Computed values

RPBE//rev-vdW-DF2 run on orthorhombic ZrSi2 (010) surface (Cmcm, orthorhombic), outer planes as cut: Si/Zr/Si2/Zr at depths of 0.0/0.8/2.9/5.0 Å, axes: 3.7 × 14.8 × 3.7 Å (remark: not checked against measurements) finished: surface energy γ = 1.58 J/m2
HSE06 ΔSCF on r2SCAN+rVV10 geometries run on unpassivated silicon (100) in the p(2×2) tilted-dimer structure, surface Si atom (bonded to 3 Si, and to O of the adsorbate; 0.5 Å below the adsorbate-free surface's top heavy atom) beside intact adsorbed W(CO)6, θ = 0.85 nm⁻² (remark: its lab check passed, but had no case like this; at best metastable, as a reacted form is lower) finished: binding energy Eb of the silicon 2p3/2 level with respect to the vacuum level of the surface without adsorbates (calibrated to one measured line) = 104.99 eV, Si 2p3/2 BE shift from the substrate signal = 0.70 eV